Computed values

We ran DFT-r2SCAN on an O atom (of a hydroxyl; neighbours Ga at 2.06 Å (which has 5 O), Zn at 2.14 Å (5 O), In at 2.17 Å (6 O); H at 0.964 Å; 0.96 Å from the defect) at interstitial H (charge +1; as a hydroxyl; nearest metals Ga at 2.3 Å, In at 2.5 Å, Ga at 2.5 Å, Zn at 2.6 Å and Ga at 2.7 Å) in amorphous InGaZnO4 generated with a cooling rate of 270 K/ps (remark: such values missed their lab check; a learned potential made the glass) and found that its electric quadrupole coupling constant C_Q of the O-17 nucleus is -6.15 MHz and its quadrupolar asymmetry parameter ηQ is 0.42.